Computed values

LDA predicts that Si5Se7 (C2/m) (remark: doubtful: it includes the strain energy of another functional's geometry) has a heat of formation of -0.19 eV/atom. r2SCAN+D3(BJ) gives IrBr2I2 (Cmmm) a heat of formation of -0.46 eV/atom.